Task: estimate the rev-vdW-DF2 result for Al(CH3CH(CH2)CH3)2(N,N'-dimethylacetamidinate) adsorbed on RhAl(110) with mixed Al–Rh termination (Me-amd: N,N'-dimethylacetamidinate).
Answer: minimum adsorbate–surface Al–Rh distance 2.56 Å, shortest bond from adsorbate Al to surface Al 2.87 Å, minimum adsorbate–surface H–Rh distance 2.01 Å, minimum adsorbate–surface N–Rh distance 2.31 Å, minimum adsorbate–surface N–Al distance 1.99 Å and r$_{max}$(Al–C), adsorbate-internal bonds 2.06 Å

Q: What does rev-vdW-DF2 give for the AlCl2/Rh(211) adsorption system (remark: some starts fell apart, so it may be short-lived)?
A: The minimum adsorbate–surface Al–Rh distance is 2.49 Å, the minimum adsorbate–surface Cl–Rh distance is 2.51 Å and the r$_{max}$(Al–Cl), adsorbate-internal bonds is 2.40 Å.